Measurements on unstrained SnS2 (CdI2 type (C6), P-3m1) find a smallest direct gap of 2.88 eV (direct transition, optical absorption).
Task: estimate the GW (G0W0@PBE) result for 2H-SnS2 (P-3m1) (+1.5% shear strain between [11-20] and [1-100]).
Answer: calculated smallest direct gap 2.587 eV